Relaxed structures from a DFT study of ScCp3 adsorbed on α-cristobalite SiO2(101) with 4.9 single silanols per nm²

They can include metastable forms and reference structures, such as a clean host or a free molecule. Learned potentials proposed many of the starting structures, and made any amorphous part.

A slab (C15H31O64ScSi32), relaxed in r2SCAN+rVV10 with the first 40 atoms held:
143
Lattice="12.8567 0 0 -2.0524 12.6918 0 0 0 29" pbc="T T F"
H 7.08 2.814 5
H 3.353 5.987 5
H -0.375 9.16 5
H 8.755 12.333 5
H 1.73 0.184 5.474
H 10.859 3.357 5.474
H 7.132 6.53 5.474
H 3.405 9.703 5.474
O 5.86 1.102 6.332
O 2.133 4.275 6.332
O 11.262 7.448 6.332
O 7.535 10.621 6.332
Si 6.589 2.542 6.355
Si 2.862 5.715 6.355
Si -0.866 8.888 6.355
Si 8.264 12.061 6.355
Si 2.254 0.294 6.843
O 9.267 0.518 6.773
Si 11.383 3.467 6.843
O 5.539 3.691 6.773
Si 7.656 6.64 6.843
O 1.812 6.864 6.773
Si 3.929 9.813 6.843
O 10.941 10.037 6.773
O 0 2.816 6.898
O 9.129 5.989 6.898
O 5.402 9.162 6.898
O 1.675 12.335 6.898
Si 5.232 0.017 7.345
O 2.383 1.84 7.29
Si 1.505 3.19 7.345
O 11.512 5.013 7.29
Si 10.634 6.363 7.345
O 7.785 8.186 7.29
Si 6.907 9.536 7.345
O 4.058 11.358 7.29
O 7.806 2.577 7.414
O 4.078 5.75 7.414
O 0.351 8.923 7.414
O 9.48 12.096 7.414
Si 9.105 1.724 7.832
O 10.41 2.672 7.867
Si 5.382 4.894 7.851
O 6.682 5.851 7.861
Si 1.649 8.066 7.857
O 2.955 9.018 7.864
Si 10.775 11.237 7.856
O -0.775 12.188 7.865
O 10.668 7.008 8.822
O 6.946 10.189 8.817
O 5.265 0.604 8.852
O 1.531 3.761 8.859
O 8.859 1.136 9.307
O 5.22 4.332 9.354
O 1.453 7.514 9.364
O 10.535 10.679 9.353
O 9.291 5.263 10.206
O 5.516 8.453 10.159
Si 6.282 9.875 10.245
Si 4.599 0.353 10.301
Si 0.92 3.503 10.332
Si 10.03 6.703 10.266
O 1.697 11.666 10.274
O 0.127 2.091 10.354
O 3.645 1.602 10.65
O 8.969 7.862 10.637
O 5.229 11.041 10.619
O -0.093 4.719 10.664
Si 9.404 1.306 10.811
O 10.849 0.61 10.949
Si 5.721 4.535 10.883
Si 1.942 7.697 10.9
Si 11.036 10.812 10.888
O -0.351 10.169 11.025
O 7.195 3.917 11.11
O 3.427 7.094 11.088
O 9.56 2.851 11.248
O 5.825 6.098 11.282
Si 4.971 7.464 11.33
O 2.034 9.251 11.337
O 5.747 0.269 11.448
Si 12.347 1.035 11.402
Si 8.752 4.247 11.355
O 11.199 6.728 11.38
O 7.435 9.884 11.376
Si 1.161 10.61 11.389
O -1.706 12.353 11.37
O 2.077 3.503 11.462
Si 5.078 12.193 11.74
O 8.345 0.546 11.757
Si 3.448 2.715 11.821
O 4.678 3.763 11.829
Si -0.342 5.871 11.774
O 0.927 6.87 11.848
Si 8.738 9.006 11.759
O 10.011 9.993 11.839
O 8.993 4.937 12.811
O 5.166 8.23 12.761
O 12.363 1.751 12.857
O 1.33 11.228 12.877
H 1.063 12.138 13.05
H 6.407 2.046 13.078
H 6.062 8.196 13.124
H 9.898 4.892 13.155
O -0.72 5.197 13.207
O 8.36 8.318 13.188
H 4.855 10.52 13.204
O 5.102 11.457 13.217
H 7.924 11.894 13.241
O 3.315 1.987 13.256
H 8.714 7.438 13.36
H -0.253 4.394 13.46
H 11.833 1.346 13.557
H 4.109 1.993 13.823
H 9.145 1.697 13.903
C 6.369 2.008 14.157
C 7.847 12.303 14.238
H 5.265 0.108 14.581
C 9.466 0.921 14.58
H 7.315 3.929 14.714
H 3.587 9.647 14.66
C 5.865 0.936 14.944
C 6.84 3.008 15.021
H 6.12 8.911 15.271
C 8.112 11.604 15.432
Sc 5.638 12.051 15.42
C 4.164 9.97 15.515
H 8.441 10.578 15.5
C 5.489 9.584 15.832
C 9.479 1.023 15.989
C 6.062 1.291 16.313
C 6.658 2.567 16.338
C 3.709 10.839 16.521
C 7.847 12.476 16.515
H 9.193 1.893 16.555
H 2.742 11.317 16.553
C 5.83 10.186 17.063
H 5.646 0.784 17.17
H 6.93 3.11 17.233
C 4.743 10.979 17.48
H 6.765 10.067 17.585
H 7.954 12.241 17.563
H 4.701 11.578 18.378

A slab (C15H31O64ScSi32), relaxed in r2SCAN+rVV10 with the first 40 atoms held:
143
Lattice="12.8567 0 0 -2.0524 12.6918 0 0 0 29" pbc="T T F"
H 7.08 2.814 5
H 3.353 5.987 5
H -0.375 9.16 5
H 8.755 12.333 5
H 1.73 0.184 5.474
H 10.859 3.357 5.474
H 7.132 6.53 5.474
H 3.405 9.703 5.474
O 5.86 1.102 6.332
O 2.133 4.275 6.332
O 11.262 7.448 6.332
O 7.535 10.621 6.332
Si 6.589 2.542 6.355
Si 2.862 5.715 6.355
Si -0.866 8.888 6.355
Si 8.264 12.061 6.355
Si 2.254 0.294 6.843
O 9.267 0.518 6.773
Si 11.383 3.467 6.843
O 5.539 3.691 6.773
Si 7.656 6.64 6.843
O 1.812 6.864 6.773
Si 3.929 9.813 6.843
O 10.941 10.037 6.773
O 0 2.816 6.898
O 9.129 5.989 6.898
O 5.402 9.162 6.898
O 1.675 12.335 6.898
Si 5.232 0.017 7.345
O 2.383 1.84 7.29
Si 1.505 3.19 7.345
O 11.512 5.013 7.29
Si 10.634 6.363 7.345
O 7.785 8.186 7.29
Si 6.907 9.536 7.345
O 4.058 11.358 7.29
O 7.806 2.577 7.414
O 4.078 5.75 7.414
O 0.351 8.923 7.414
O 9.48 12.096 7.414
Si 9.105 1.724 7.834
O 10.411 2.672 7.866
Si 5.381 4.895 7.853
O 6.681 5.851 7.862
Si 1.645 8.065 7.852
O 2.955 9.012 7.866
Si 10.776 11.238 7.853
O -0.774 12.189 7.864
O 10.663 7.01 8.821
O 6.962 10.154 8.833
O 5.267 0.603 8.852
O 1.542 3.766 8.855
O 8.866 1.143 9.314
O 1.4 7.504 9.346
O 10.546 10.681 9.35
O 5.215 4.346 9.362
O 9.284 5.271 10.208
O 5.513 8.462 10.225
Si 4.615 0.333 10.304
O 0.128 2.089 10.328
Si 0.925 3.497 10.322
Si 10.03 6.708 10.269
Si 6.32 9.864 10.277
O 1.743 11.63 10.273
O 5.283 11.055 10.618
O 3.639 1.563 10.664
O -0.094 4.705 10.655
O 8.977 7.867 10.656
Si 9.414 1.321 10.817
Si 5.707 4.529 10.896
Si 1.92 7.656 10.87
Si 11.057 10.821 10.88
O 10.857 0.619 10.956
O 3.398 7.009 10.974
O -0.331 10.171 11.01
O 7.188 3.925 11.111
O 9.565 2.867 11.251
O 5.782 6.085 11.343
Si 4.91 7.441 11.323
O 2.044 9.203 11.325
O 5.77 0.266 11.445
Si 12.361 1.038 11.388
Si 8.745 4.257 11.357
O 11.206 6.717 11.376
O 7.46 9.857 11.418
Si 1.188 10.574 11.38
O -1.681 12.365 11.355
O 2.077 3.484 11.456
Si 5.106 12.199 11.74
O 8.357 0.571 11.774
Si 3.439 2.686 11.825
O 4.676 3.728 11.831
Si -0.348 5.848 11.772
Si 8.785 9 11.802
O 10.032 10.025 11.836
O 0.927 6.84 11.851
O 5.003 8.264 12.733
O 12.39 1.765 12.841
O 8.963 4.949 12.816
O 1.366 11.179 12.874
H 6.364 2.011 13.12
H 5 10.479 13.148
H 1.07 12.078 13.059
H 9.868 4.943 13.16
O -0.724 5.158 13.198
O 5.124 11.44 13.204
O 3.291 1.975 13.266
H 8.585 7.366 13.305
O 8.597 8.328 13.261
H 7.927 11.934 13.275
H -0.311 4.311 13.402
H 11.891 1.348 13.555
H 4.775 7.812 13.551
H 4.085 1.961 13.831
H 9.098 1.702 13.992
C 6.304 1.946 14.197
C 7.825 12.312 14.281
H 3.512 9.718 14.529
H 5.223 0.018 14.551
C 9.414 0.911 14.653
H 7.215 3.864 14.82
C 5.8 0.847 14.947
H 6.091 8.938 15.006
C 6.744 2.93 15.096
C 4.112 9.928 15.405
Sc 5.597 11.993 15.415
H 8.421 10.558 15.498
C 8.076 11.581 15.458
C 5.449 9.519 15.655
C 9.395 0.969 16.065
C 5.97 1.167 16.328
C 6.545 2.452 16.396
C 3.683 10.707 16.491
H 2.716 11.178 16.582
C 7.772 12.413 16.562
H 9.085 1.817 16.652
C 5.817 10.019 16.923
H 5.551 0.63 17.165
H 6.795 2.974 17.31
H 6.768 9.866 17.406
C 4.742 10.774 17.429
H 7.862 12.146 17.604
H 4.724 11.301 18.372
